Crystal	Space group	System	Theory	Result	observed
RhScB	#189	-	r2SCAN	average volume per atom 12.9 A^3/atom	-
BiCaCs	#189	-	r²SCAN+rVV10	density 5.01 g/cm^3; ΔE vs. competing phases 235 meV/atom; cohesive energy of the solid 2.54 eV/atom; density of states at the Fermi level 0.02 per eV per atom	-
AlMgRbF6	#216	-	r²SCAN0	E_f -3.75 eV/atom	-
romanechite-type Mn5Na2O10	-	-	r²SCAN+U	computed bandgap energy 1.18 eV	-
RuRe	#51	-	r2SCAN	average volume per atom 14.1 A^3/atom	-
BeLi2SiS4	#82	-	r2SCAN	E_f -1.23 eV/atom	-
BeCr2O4	Pnma	-	r2SCAN	density 4.66 g/cm^3; ΔE vs. competing phases -8 meV/atom; cohesive energy of the solid 5.76 eV/atom	density 4420 kg/m³
MnMg4O5	#87	-	r2SCAN	shear modulus μ 114 GPa; tensile modulus 278 GPa	-
Au2HgS2	#122	-	r²SCAN+rVV10	E_f -0.09 eV/atom	-
Pb2SrCl6	#143	-	r²SCAN+rVV10	average volume per atom 25.4 A^3/atom	-
TaInHg2O6	#14	-	HSE06	computed bandgap energy 2.21 eV	-
RuRb2Br6	#139	-	r2SCAN	net spin moment 0.00 μB/atom	-
V2SrBa2O8	#160	-	r²SCAN+rVV10	incompressibility 87 GPa	-
Os5Re2B4	#166	-	r2SCAN	density 18.05 g/cm^3; ΔE vs. competing phases 88 meV/atom; cohesive energy of the solid 7.48 eV/atom; density of states at the Fermi level 0.38 per eV per atom	-
BaAg2TiSe4	Pma2	-	r2SCAN	net spin moment 0.00 μB/atom	-
PbAu2Pd2Sb3	#44	-	r2SCAN	shear modulus μ 24 GPa; tensile modulus 66 GPa	-
Co2P4O13	#11	-	r²SCAN+U	net spin moment 0.00 μB/atom	-
Tl4Rh6Sr	#187	-	r2SCAN	net spin moment 0.00 μB/atom	-
Rh7B2	#12	-	r2SCAN	E_f -0.17 eV/atom	-
RbCs2I3	#164	-	HSEsol	computed smallest direct gap 4.83 eV; bandgap calculated with spin–orbit coupling (SOC) 4.49 eV; density 3.78 g/cm^3; ΔE vs. competing phases 1 meV/atom	-
TlFe4Te5	Pmm2	-	r2SCAN	E_f 0.02 eV/atom	-
half-Heusler CoHfSb	#216	-	r2SCAN	net spin moment 0.00 μB/atom	-
Li2UO4 (lithium monouranate)	#55	element: Li, temperature: 600, vacancies: 2	PET-OMat, by classical dynamics	log₁₀ of the lithium self-diffusion coefficient (or its upper limit) from molecular dynamics with a universal machine-learning potential at 600 K with 2% of Li sites vacant -5.85 cm²/s; log₁₀ Li-ion conductivity (or upper bound) at 600 K with 2% Li vacancies from MD with a universal interatomic potential -0.61 S/cm; Li diffusion activation energy Ea (2% of Li sites vacant, MD with a universal MLIP) 0.10 eV	-
AcTeF	#129	-	r²SCAN+rVV10	density 8.10 g/cm^3; ΔE vs. competing phases 49 meV/atom; cohesive energy of the solid 5.53 eV/atom	-